Simulation summary

| Compound | Case | Method | Remark | Result |
|---|---|---|---|---|
| isolated system of one neutral aluminum atom and one neutral gallium atom | lowest electronic state found, head-on collision, vs. center-of-mass energy | scalar-relativistic Hartree-Fock | not checked against measurements | distance of closest approach at 1 eV 1.965 Å; distance of closest approach at 3 eV 1.785 Å; distance of closest approach at 10 eV 1.506 Å; distance of closest approach at 30 eV 1.199 Å; distance of closest approach at 100 eV 0.901 Å; distance of closest approach at 300 eV 0.686 Å |
| isolated system of one neutral carbon atom and one neutral tungsten atom | lowest electronic state found, head-on collision, vs. center-of-mass energy | scalar-relativistic Hartree-Fock | not checked against measurements; lacks spin-orbit coupling, which matters here | distance of closest approach at 1 eV 1.483 Å; distance of closest approach at 3 eV 1.392 Å; distance of closest approach at 10 eV 1.242 Å; distance of closest approach at 30 eV 1.064 Å; distance of closest approach at 100 eV 0.843 Å |
| an isolated pair of neutral Ar and K atoms | lowest electronic state found, head-on collision, by centre-of-mass energy | scalar-relativistic Hartree-Fock | not checked against measurements | distance of closest approach at 1 eV 2.461 Å; distance of closest approach at 3 eV 2.123 Å; distance of closest approach at 10 eV 1.760 Å; distance of closest approach at 30 eV 1.407 Å; distance of closest approach at 100 eV 1.001 Å; distance of closest approach at 300 eV 0.728 Å |
| an isolated pair of neutral Na and Tc atoms | lowest electronic state found, head-on collision, by centre-of-mass energy | scalar-relativistic CCSD(T) | not checked against measurements | distance of closest approach at 10 eV 1.528 Å; distance of closest approach at 30 eV 1.253 Å; distance of closest approach at 100 eV 0.956 Å; distance of closest approach at 1000 eV 0.4908 Å; distance of closest approach at 3000 eV 0.322 Å |
| isolated system of one neutral calcium atom and one neutral gallium atom | lowest electronic state found, head-on collision, vs. center-of-mass energy | scalar-relativistic CCSD(T) | not checked against measurements | distance of closest approach at 1000 eV 0.521 Å; distance of closest approach at 3000 eV 0.3529 Å |
| isolated system of one neutral carbon atom and one neutral germanium atom | lowest electronic state found, head-on collision, vs. center-of-mass energy | scalar-relativistic PBE0 | not checked against measurements | distance of closest approach at 1000 eV 0.3655 Å; distance of closest approach at 3000 eV 0.2228 Å |
| isolated system of one neutral yttrium atom and one neutral silver atom | lowest electronic state found, head-on collision, vs. center-of-mass energy | scalar-relativistic LDA | not checked against measurements | distance of closest approach at 1 eV 1.965 Å; distance of closest approach at 3 eV 1.857 Å; distance of closest approach at 10 eV 1.653 Å; distance of closest approach at 30 eV 1.419 Å; distance of closest approach at 100 eV 1.148 Å; distance of closest approach at 300 eV 0.915 Å |
| an isolated pair of neutral Si and V atoms | lowest electronic state found, head-on collision, by centre-of-mass energy | scalar-relativistic MP2 | not checked against measurements | distance of closest approach at 1 eV 1.743 Å; distance of closest approach at 3 eV 1.619 Å; distance of closest approach at 10 eV 1.402 Å; distance of closest approach at 30 eV 1.163 Å; distance of closest approach at 100 eV 0.916 Å; distance of closest approach at 300 eV 0.672 Å |